First-principles data

Within r²SCAN, an isolated P impurity in cementite-type Co3C is found to have a ΔH_sol(P) of -0.97 eV, an enthalpy of solution of P at saturation of 0.39 eV and a change in crystal volume on incorporating a single phosphorus impurity of 7.1 Å³.
Within r²SCAN, tetragonal Ni8As (I4/mmm, tetragonal) is found to have a V/N of 11 Å^3/atom.